Computed values

According to PW91, antifluorite potassium sulphide(111) surface (4.3 Å film) has an ionization energy of 3.17 eV.
At the PBE+D3(BJ) level, a neutral S-on-Se antisite (site 1 of 2) in Nb2S3Se (space group P3m1) (36-atom cell) shows an average outward movement of the atoms coordinating the defect site of -0.036 Å and a maximum change in position of a host atom of 0.039 Å.